{"formula": "anatase TiO2", "sg": "I41/amd", "case": "vacancy of O next to interstitial H, charge +1, atom: Ti with 6 O at 1.91 to 2.02 Å, 4.3 Å from the defect", "xc": "r2SCAN meta-GGA", "remark": "the H fills the vacancy", "ground-state Bader charge of Ti [e]": 2.33, "shift in the QTAIM atomic charge of Ti from its value in the defect-free crystal [e]": 0.00}
{"formula": "clean C54-TiSi2(001)", "case": "surface Ti atom (bonded to 6 Si, and to O of the adsorbate; 0.2 Å below the adsorbate-free surface's top heavy atom) beside reacted O2 (split into 2 × O (on Si and Ti)), adsorbed at a surface density of 0.64 × 10¹⁴ per cm²", "xc": "r2SCAN on r2SCAN+rVV10 geometries", "remark": "the thin slab distorts; the surface is metastable, as it has a lower form; other products may be lower", "ground-state Bader charge of Ti [e]": 1.28, "Bader charge of Ti with the core hole (hole charge included) [e]": 0.88}
{"formula": "clean TiN(100)", "case": "surface Ti atom (bonded to 5 N, and to O of the adsorbate; 0.1 Å below the adsorbate-free surface's top heavy atom; one of 2 alike) beside intact adsorbed hexafluoroacetylacetone (enol), adsorbed at a surface density of 0.86 × 10¹⁴ per cm²", "xc": "r2SCAN on r2SCAN+rVV10 geometries", "remark": "at best metastable, as a reacted form is lower", "ground-state Bader charge of Ti [e]": 1.90, "Bader charge of Ti with the core hole (hole charge included) [e]": 1.53, "peak-to-peak variation of the initial-state titanium 2p3/2 shift among like atoms [eV]": 0.30}
{"formula": "TiN(001)/HfO2(010)/TiN(001) heterostructure with HfO2 in the monoclinic phase", "case": "Ti atom (bonded to 5 N at 2.05 to 2.16 Å; 2.1 Å from the defect's centre; in the electrode's outer plane) at an O vacancy (2.0 Å into the monoclinic HfO2(010) from the electrode's outer plane) in a stack", "xc": "r2SCAN meta-GGA", "remark": "one small model of the interface; the stack has a lower, rebuilt form", "ground-state Bader charge of Ti [e]": 1.69}